First-principles data

Within r2SCAN+SOC, Nb<sub>3</sub>S<sub>5</sub> in P1 (remark: The undoped crystal's own electrons and holes change the coefficient by 10 μV/K or more up to 10²⁰ per cm³ at 300 K, up to 10²⁰ at 600 K and up to 10²¹ at 900 K, and the second set's often at heavier doping and lower temperature too. Those values hang on the overlap, and on giving electrons and holes the same relaxation time. r2SCAN can close a real gap. HSE06 gives these bands no gap) is found to have an intrinsic σ/τ along the most conductive axis at 300 K of 5.9 ×10¹⁸ per Ω m s, an intrinsic σ/τ along the most conductive axis at 600 K of 11 ×10¹⁸ per Ω m s, an intrinsic σ/τ along the most conductive axis at 900 K of 17 ×10¹⁸ per Ω m s, an undoped electrical conductivity over relaxation time along the second principal axis at 300 K of 4.6 ×10¹⁸ per Ω m s, an undoped electrical conductivity over relaxation time along the second principal axis at 600 K of 8.2 ×10¹⁸ per Ω m s and an undoped electrical conductivity over relaxation time along the second principal axis at 900 K of 12 ×10¹⁸ per Ω m s.